Simulation summary

Calculations on ScInO$_3$ (space group Pmn2$_1$) with evGW@r2SCAN yield a theoretical minimum direct band gap of 4.288 eV.
Calculations on Mn$_3$NbCd$_8$ (space group P3m1) (at 10 gigapascals) with SOGGA yield an electronic density of states near the Fermi level (within about 0.4 eV) of 0.579 states/eV per atom, a DOS spin polarization near E$_F$ of -29.88 % and a highest spin magnetic moment among all atomic sites of 3.806 μB.